| compound | space group | case | method | remark | defect pairing energy (negative when pairing is favourable) [eV] |
|---|---|---|---|---|---|
| Sc3Ru3ZnGa8 | Pm-3m | far pair | PET-MAD-S 1.6 (machine-learned potential) | doubtful: the cell, or its vacuum, may be too small for this result | 0.271 |
| Pd₈ON₁₅ | P1, triclinic | intermediate pair | HSE | doubtful: it includes the strain energy of another functional's geometry | -0.233 |